Formula; System; Theory; Remark; C-F bond length (min) [Å]; Length of the longest carbon–fluorine bond [Å]; Internuclear distance of the carbon-carbon bond [Å]; Height above the topmost non-hydrogen atom of the adsorbate-free surface [Å]
(111) facet of In2O3 in the bixbyite structure, hydroxylated to 3.4 bridging OH per nm²; "C atom (in C2F3O2; bonded to 3 F and C) of the adsorbed product of the step OH* + CF3COOH → O2CCF3* + H2O, coverage 0.56 per nm²"; r2SCAN+rVV10; the product may have lower forms; 1.33; 1.37; 1.55; 1.9